Calculations on Ge_As in Cs3Ta2As4O12Cl (space group #12) with r2SCAN, against HSE06's band edges yield a defect's donor level, below the conduction-band bottom of 1.93 eV, a defect's deepest level, from the nearer band edge of 1.93 eV and a defect's acceptor level, above the valence-band top of 2.15 eV.

With r2SCAN, against HSE06's band edges, we obtain for N_O in AgUVO6 (space group #14) a defect's donor level, below the conduction-band bottom of 2.52 eV, a dopant acceptor level above the valence-band top of 1.39 eV and a defect's deepest level, from the nearer band edge of 1.39 eV.

With r2SCAN, against HSE06's band edges, we obtain for H_i in CuBe2GaTe4 (space group #82) a defect's donor level, below the conduction-band bottom of 0.88 eV, a defect's acceptor level, above the valence-band top of 0.74 eV, a defect's deepest level, from the nearer band edge of 0.74 eV and a formation energy of interstitial H⁺ at the valence-band top of 1.41 eV.

Calculations on interstitial H in Ca3Al2As4 (space group Pnnm) with r2SCAN+rVV10, against HSE06's band edges yield a defect's donor level, below the conduction-band bottom of 0.81 eV, a defect's acceptor level, above the valence-band top of 0.60 eV, a defect's deepest level, from the nearer band edge of 0.60 eV and a formation energy of interstitial H⁺ at the valence-band top of 0.92 eV.